First-principles data

* TaCo [Cmcm], (010) surface, 8.3 Å film: HSE density of states within about 0.2 eV of the Fermi level 0.444 states/eV per atom
* tetragonal Rh$_4$Cr(110) [I4/m], 12.6 Å film: rVV10 density of states within about 0.2 eV of the Fermi level 1.334 states/eV per atom, spin polarisation near the Fermi level 14.40 %, largest spin moment on one atom 1.719 μB
* tetragonal Ni$_7$TaAs$_2$(100) [I4/mmm], 3.7 Å film: HSE density of states within about 0.2 eV of the Fermi level 0.333 states/eV per atom
* rhombohedral Ni (nickel) [R$\bar{3}$m], (10$\bar{1}$1) slab, 10.5 Å film: GGA-PBEsol density of states within about 0.2 eV of the Fermi level 1.808 states/eV per atom, spin polarisation near the Fermi level -81.56 %, largest spin moment on one atom 0.725 μB
* monoclinic K$_3$Sb$_2$(110) [C2/c], 19.3 Å film: vdW-DF3-opt2 density of states within about 0.2 eV of the Fermi level 0.522 states/eV per atom
* tetragonal RhIrW$_2$(100) [I4/mmm], 7.7 Å film: r²SCAN density of states within about 0.2 eV of the Fermi level 0.914 states/eV per atom
* monoclinic MoW$_4$Ta(010) [P2$_1$/m], 8.9 Å film: r²SCAN density of states within about 0.2 eV of the Fermi level 0.657 states/eV per atom
* V3WCr [C2/m], (110) surface, 8.7 Å film: SG4 density of states within about 0.2 eV of the Fermi level 1.120 states/eV per atom
* Au$_4$ScCa, (110) thin film, about 10 Å thick, with Pd for the outermost Au: GGA-PBEsol (remark: doubtful) density of states within about 0.2 eV of the Fermi level 0.455 states/eV per atom
* CrB-type YGe [Cmcm]: rev-vdW-DF2 density of states within about 0.2 eV of the Fermi level 0.508 states/eV per atom, mean Fermi velocity 4.650 10⁵ m/s
* cubic MoV [Fd$\bar{3}$m]: LDA density of states within about 0.2 eV of the Fermi level 0.807 states/eV per atom, mean Fermi velocity 5.558 10⁵ m/s
* tetragonal Al$_2$ZnW(100) [I$\bar{4}$m2], 5.5 Å film: GGA-PBEsol density of states within about 0.2 eV of the Fermi level 0.875 states/eV per atom
* Y2TeSe [P4mm]: r²SCAN density of states within about 0.2 eV of the Fermi level 0.460 states/eV per atom, mean Fermi velocity 5.455 10⁵ m/s
* tetragonal Sn$_4$AuNi(101) [P4/mmm], 7.4 Å film: BEEF-vdW density of states within about 0.2 eV of the Fermi level 0.421 states/eV per atom
* Y3PTe2 [P-3m1]: r²SCAN+SOC density of states within about 0.2 eV of the Fermi level 0.437 states/eV per atom
* tetragonal Ag$_2$LaSi$_2$ [I4/mmm]: LDA density of states within about 0.2 eV of the Fermi level 0.260 states/eV per atom